r²SCAN run on Ge1 Mo1 O4 in P-1 finished: atomic volume = 10 Å³ per atom
r²SCAN run on C2 Hf1 Ti2(01-18) surface in R-3m finished: surface energy per unit area = 1.9 J/m2
r²SCAN run on Fe1 Ir1 V2 in P4/nmm finished: E_form = -0.3 eV per atom
r2SCAN+U run on Lu2 Ni1 O5 in C2/m finished: computed minimum direct band gap = 2.51 eV
r2SCAN+rVV10 run on Se1 Te1 in P1 finished: E_form = 0.0 eV per atom
r²SCAN run on Ca3 O5 Ti1 in Pnma finished: computed energy band gap = 3.3 eV
r²SCAN run on Mn2 Pd3 Ti5 in R-3m finished: atomic volume = 15 Å³ per atom
HSE06 run on Cd3 Co2 Cu1 S13 Tl1 Zn7 in Cm finished: computed energy band gap = 0.9 eV
r²SCAN run on Sc5Ge2 in Ibam finished: E_form = -0.6 eV per atom
r2SCAN+rVV10 run on KCuS in Pnma finished: theoretical density = 2.61 g/cm3, formation energy with respect to competing phases = 24 meV per atom, atomisation energy per atom = 3.54 eV per atom
r²SCAN run on Al1 Ti2 V1 in Cmcm finished: largest atomic magnetic moment = 1.94 Bohr magnetons, magnetisation μ0M = 0.34 T, abs(P(EF)) = 59 %, magnetic energy difference ΔE = E_other − EFM (lowest-energy other order) = 40 meV per magnetic atom
r2SCAN+U run on ZnV5(PO4)4 in C2/m finished: atomic volume = 10 Å³ per atom
r2SCAN+rVV10 run on As2 Cu1 O2 Y3 in Pnma finished: theoretical density = 5.83 g/cm3, formation energy with respect to competing phases = 164 meV per atom, atomisation energy per atom = 5.86 eV per atom
r2SCAN+U run on Co3 O4 Zn1 in I-42m finished: rigidity modulus = 38 GPa, modulus of elasticity in tension = 104 GPa
r²SCAN run on Na4 Sn1 Te4 in P-421c finished: ε∞ (r2SCAN) = 5.29
r²SCAN run on Al1 O1 Sc3 in Pm-3m finished: net magnetization = 0.0 μB per atom
r²SCAN run on O5 Sr1 Y2 Zn1 in Pna21 finished: atomic volume = 13 Å³ per atom
r2SCAN+U run on C2 Mn1 O6 Sr1 in P-31c finished: computed minimum direct band gap = 4.29 eV
r2SCAN+rVV10 run on chalcopyrite lithium thioindate in I-42d finished: bulk modulus = 43 GPa
r²SCAN run on Co10 Ge1 Ni5 Pt4 in P4/mmm finished: atomic volume = 12 Å³ per atom
r²SCAN run on Ge7 Mn3 in Im-3m finished: bulk modulus = 90 GPa
r²SCAN run on MnFeCo2Al3 in I4mm finished: bulk modulus = 140 GPa
r²SCAN run on Cs1 H6 Ir1 Mn1 in P312 finished: largest atomic magnetic moment = 3.88 Bohr magnetons, magnetisation μ0M = 0.00 T, magnetic energy difference ΔE = E_other − EFM (lowest-energy other order) = -23 meV per magnetic atom
r²SCAN run on B1 Cu2 Nb2 in Pm finished: E_form = -0.3 eV per atom